DFT results

formula; case; method; remark; shortest Ru-Mo distance [Å]; shortest Ru-Ru distance [Å]; Bader charge of the Ru solute [e]; expansion normal to the boundary, relative to the clean one [Å]
bcc Mo Σ7(321)[-111] symmetric tilt GB with Ru solute; occupying Mo lattice sites, 5.38 solutes per nm²; r2SCAN; the solute changed the boundary's structure; 2.47; 2.73; -0.82; -0.17